film of Rh(111) on C49-structured TiSi₂(010)
functional: r2SCAN+rVV10
remark: this method failed its lab check
work of separation: 4.77 J/m²
work of adhesion (at most twice the metal's surface energy): 4.77 J/m²
contact angle: 38 degrees